First-principles data

rhombohedral Sn3Ge2SiN8 [R3m]
functional: DFT-HSE06
polycrystalline transverse sound velocity: 4.746 km/s
elastic Debye temperature θD: 701.8 K

tetragonal TiMoSi4 [P4/mmm]
functional: DFT (LDA)
mean density of states in a window of roughly ±0.2 eV centred on EF: 0.331 states/eV per atom

tetragonal Mn2P [P4/nmm]
functional: SevenNet-l3i5 (machine-learned potential)
remark: not the ground state
bulk modulus B0: 179 GPa

tetragonal PdCu2Al [P4/mmm]
functional: DFT-PBEsol
bulk modulus B0: 166 GPa

cubic MgRhPdGa [F-43m]
functional: DFT-HSE06
remark: without LO-TO splitting
highest Γ-point phonon frequency: 306 cm⁻¹

tetragonal MoNiGa [I4mm]
functional: MACE-MPA-0 (machine-learned potential)
elastic stiffness constant C44: 90.31 GPa
isotropic Poisson ratio (VRH): 0.355
polycrystalline P-wave velocity: 5.262 km/s
polycrystalline transverse sound velocity: 2.495 km/s
elastic Debye temperature θD: 351.0 K

orthorhombic Ba2Ag6SnPb [Amm2]
functional: SevenNet-0 (machine-learned potential)
heat of formation: -0.3 eV/atom

CV2 [P-3m1]
functional: DFT (LDA)
wavenumber of the lowest-lying optical phonon at the Brillouin zone centre (negative if imaginary): 223.8 cm⁻¹